Calculated properties

We ran LDA on BiSb₃Se₂Te₄ (space group Cm, #8) (remark: doubtful) and found that its hole mass (harmonic mean over directions) is 0.291 m_e. We ran AM05 on Pb5S4Se (space group Immm) (remark: doubtful) and found that its hole mass (harmonic mean over directions) is 0.141 m_e. We ran PBEsol on HgZn₂Cd₉S₁₂ (space group Cm, #8) and found that its hole mass (harmonic mean over directions) is 0.312 m_e and its energy of mixing from Cd3ZnS4 and Cd3HgS4 in the Cm structure is -2.763 meV/atom. When a 2D sheet of Janus SnSSe (space group P3m1, #156) (2 monolayers) is calculated with LDA, the hole mass (harmonic mean over directions) is 0.431 m_e. We ran PBE on ordered K₀.₅Rb₁.₅NiO₂ (space group Amm2, #38) (remark: doubtful) and found that its hole mass (harmonic mean over directions) is 1.786 m_e. We ran PBE+D3(BJ) on a 2D sheet of bismuth tellurochloride (space group P6₃mc, #186) (3 monolayers) and found that its hole mass (harmonic mean over directions) is 1.629 m_e. We ran r²SCAN on SnTiHf₂Y₄O₁₄ (space group C2/m, #12) and found that its hole mass (harmonic mean over directions) is 1.109 m_e and its energy of mixing from Y4Ti3SnO14 and Y4Hf3SnO14 in the R-3m structure is 1.359 meV/atom. We ran PBE+D3(BJ) on Cs2AgGaCl6 (space group P-3m1) (remark: doubtful) and found that its hole mass (harmonic mean over directions) is 4.767 m_e. We ran LDA on ordered Cd₀.₃₇₅Hg₀.₁₂₅Zn₀.₅Se (space group R3m, #160) and found that its hole mass (harmonic mean over directions) is 0.134 m_e and its energy of mixing from CdZnSe2 and HgZnSe2 in the R3m structure is -1.438 meV/atom. When ordered SrHf₀.₅Zr₀.₅S₂O (space group C2/m, #12) is calculated with BLYP (remark: doubtful), the hole mass (harmonic mean over directions) is 0.820 m_e. When a 2D sheet of ordered GaSe₀.₆₂₅S₀.₃₇₅ is calculated with MS2, the hole mass (harmonic mean over directions) is 3.637 m_e. We ran r2SCAN+D3(BJ)-ATM on MoSeTe (space group Pnma) and found that its hole mass (harmonic mean over directions) is 1.241 m_e. When SrLi₄N₂ (space group I4₁/amd, #141) is calculated with WC, the hole mass (harmonic mean over directions) is 4.180 m_e, the shear modulus (Hill average) is 31.64 GPa, the Young's modulus (Hill average) is 80.19 GPa, the elastic constant C11 is 132.4 GPa and the elastic constant C12 is 14.06 GPa. When ordered In₀.₂₅Ga₀.₇₅P₀.₇₅Sb₀.₂₅ (space group P1, #1) is calculated with revTPSS, the hole mass (harmonic mean over directions) is 0.137 m_e. We ran PW91 on Cd4MgZn3Se3Te5 (space group Pm) and found that its hole mass (harmonic mean over directions) is 0.201 m_e. When WSSe (space group R3m, #160) is calculated with optB86b-vdW, the hole mass (harmonic mean over directions) is 0.709 m_e.